r2SCAN+rVV10 gives Al2C (P-3m1, No. 164) (in the unit cell of Al2B) a density of states within about 0.2 eV of the Fermi level of 0.372 states/eV per atom.

DFT-HSE06 predicts that Na2HgGeSSe3 (Cm) has a volume of 26.2 Å³ per atom.

mBEEF gives Au2RhSc (P4/mmm, No. 123) (-3% axial strain in the [110] direction) a volume of 16.1 Å³ per atom.

DFT-HSE06 predicts that zinc blende AlAs (+1.5% axial strain in the [110] direction) has a theoretical smallest direct gap of 2.761 eV. When unstrained AlAs (F-43m) is measured, the smallest direct gap is 3.1 eV.